r2SCAN+rVV10 run on V2Se9 [C2/c, no. 15] finished: electron density-of-states effective mass = 3.1 m_0, conduction-band effective DOS at 300 K = 1.3e+20 per cm³, energy difference from the first conduction band to the next with the same spin = 0.00 eV, effective hole mass = 5.8 m_0, density of states effective mass of holes = 6.8 m_0, effective density of states for holes at T = 300 K = 4.4e+20 per cm³
DFT (r2SCAN) run on Ba4Pt3O9 [P1, no. 1] finished: electron density-of-states effective mass = 2.4 m_0, conduction-band effective DOS at 300 K = 9.5e+19 per cm³, splitting between the lowest and second-lowest conduction bands = 0.07 eV, effective hole mass = 13 m_0, density of states effective mass of holes = 9.9 m_0, effective density of states for holes at T = 300 K = 7.8e+20 per cm³
DFT (r2SCAN) run on Cs3MnH5 [I4/mcm] finished: electron density-of-states effective mass = 8.4 m_0, conduction-band effective DOS at 300 K = 6.2e+20 per cm³, energy difference from the first conduction band to the next with the same spin = 0.00 eV, effective hole mass = 0.89 m_0, density of states effective mass of holes = 0.85 m_0, effective density of states for holes at T = 300 K = 2e+19 per cm³
r2SCAN+rVV10 run on ottemannite tin sesquisulfide finished: electron density-of-states effective mass = 2.2 m_0, conduction-band effective DOS at 300 K = 8.4e+19 per cm³, splitting between the lowest and second-lowest conduction bands = 0.00 eV, effective hole mass = 0.88 m_0, density of states effective mass of holes = 1.5 m_0, effective density of states for holes at T = 300 K = 4.5e+19 per cm³
DFT (r2SCAN) run on PbBeGeO4 [Cm, no. 8] finished: electron density-of-states effective mass = 2.8 m_0, conduction-band effective DOS at 300 K = 1.2e+20 per cm³, splitting between the lowest and second-lowest conduction bands = 1.47 eV, effective hole mass = 1.8 m_0, density of states effective mass of holes = 6.6 m_0, effective density of states for holes at T = 300 K = 4.3e+20 per cm³
r2SCAN+rVV10 run on C13H11NO3S [P-1, no. 2] finished: electron density-of-states effective mass = 14 m_0, conduction-band effective DOS at 300 K = 1.4e+21 per cm³, splitting between the lowest and second-lowest conduction bands = 0.06 eV, effective hole mass = 6.5 m_0, density of states effective mass of holes = 6.1 m_0, effective density of states for holes at T = 300 K = 3.8e+20 per cm³
r2SCAN+U run on RbTl2UI6 [R3, no. 146] finished: electron density-of-states effective mass = 3.5 m_0, conduction-band effective DOS at 300 K = 1.6e+20 per cm³, energy difference from the first conduction band to the next with the same spin = 0.00 eV, opposite-spin CB edge relative to the overall CB minimum = 0.38 eV, density of states effective mass of holes = 9.1 m_0, effective density of states for holes at T = 300 K = 6.9e+20 per cm³
DFT (r2SCAN) run on Na3TmY2S6 [C2/m, no. 12] finished: electron density-of-states effective mass = 1.4 m_0, conduction-band effective DOS at 300 K = 4.3e+19 per cm³, splitting between the lowest and second-lowest conduction bands = 0.41 eV, effective hole mass = 1.0 m_0, density of states effective mass of holes = 2.0 m_0, effective density of states for holes at T = 300 K = 7.2e+19 per cm³
r2SCAN+rVV10 run on Sr3PbTe4 [Pmmm, no. 47] finished: electron density-of-states effective mass = 0.89 m_0, conduction-band effective DOS at 300 K = 2.1e+19 per cm³, splitting between the lowest and second-lowest conduction bands = 0.84 eV, effective hole mass = 0.28 m_0, density of states effective mass of holes = 1.1 m_0, effective density of states for holes at T = 300 K = 2.9e+19 per cm³
r2SCAN+rVV10 run on Rb3Nd2DySe6 [C2/m] finished: electron density-of-states effective mass = 1.3 m_0, conduction-band effective DOS at 300 K = 3.8e+19 per cm³, splitting between the lowest and second-lowest conduction bands = 0.30 eV, effective hole mass = 0.76 m_0, density of states effective mass of holes = 1.4 m_0, effective density of states for holes at T = 300 K = 4.3e+19 per cm³
r2SCAN+rVV10 run on Ce4RuAt5 [C2/m, no. 12] finished: electron density-of-states effective mass = 5.0 m_0, conduction-band effective DOS at 300 K = 2.8e+20 per cm³, energy difference from the first conduction band to the next with the same spin = 0.01 eV, effective hole mass = 2.0 m_0, density of states effective mass of holes = 2.1 m_0, effective density of states for holes at T = 300 K = 7.4e+19 per cm³
DFT (r2SCAN) run on Rb2CaV2O7 [P21/c] finished: electron density-of-states effective mass = 14 m_0, conduction-band effective DOS at 300 K = 1.3e+21 per cm³, splitting between the lowest and second-lowest conduction bands = 0.00 eV, effective hole mass = 5.8 m_0, density of states effective mass of holes = 5.3 m_0, effective density of states for holes at T = 300 K = 3.1e+20 per cm³
DFT (r2SCAN) run on Sn6NbOF15 [Cc, no. 9] finished: electron density-of-states effective mass = 21 m_0, conduction-band effective DOS at 300 K = 2.5e+21 per cm³, splitting between the lowest and second-lowest conduction bands = 0.00 eV, effective hole mass = 4.1 m_0, density of states effective mass of holes = 6.0 m_0, effective density of states for holes at T = 300 K = 3.7e+20 per cm³
DFT (r2SCAN) run on Zn4AsNCl2 [I-4, no. 82] finished: electron density-of-states effective mass = 0.20 m_0, conduction-band effective DOS at 300 K = 2.3e+18 per cm³, splitting between the lowest and second-lowest conduction bands = 1.75 eV, effective hole mass = 1.1 m_0, density of states effective mass of holes = 4.2 m_0, effective density of states for holes at T = 300 K = 2.2e+20 per cm³
r2SCAN+rVV10 run on PbY2I2 [P-3m1, no. 164] finished: electron density-of-states effective mass = 1.1 m_0, conduction-band effective DOS at 300 K = 2.9e+19 per cm³, splitting between the lowest and second-lowest conduction bands = 1.71 eV, effective hole mass = 0.78 m_0, density of states effective mass of holes = 1.7 m_0, effective density of states for holes at T = 300 K = 5.4e+19 per cm³
r2SCAN+rVV10 run on lithium yttrium iodide (Li3YI6) [C2, no. 5] finished: electron density-of-states effective mass = 2.7 m_0, conduction-band effective DOS at 300 K = 1.1e+20 per cm³, splitting between the lowest and second-lowest conduction bands = 0.07 eV, effective hole mass = 1.5 m_0, density of states effective mass of holes = 3.6 m_0, effective density of states for holes at T = 300 K = 1.7e+20 per cm³